compound, symmetry, case, method, mean-field Néel temperature T_N from linear-response theory [K], Curie-Weiss temperature from linear response [K], width of the magnon spectrum calculated by linear response [meV], spin-wave velocity (linear response) [km s⁻¹]
Mn-Ir compound Mn2Ir, #139, transition: Néel, r2SCAN linear response, 1467, -1618, 314, 65.2
K2CuMn2(SH)S3, #39, transition: Néel, r2SCAN linear response, 557, -581, 61, 27.6
barium manganese nitride BaMn2N2, #62, transition: Néel, r2SCAN linear response, 2236, -3603, 310, 81.2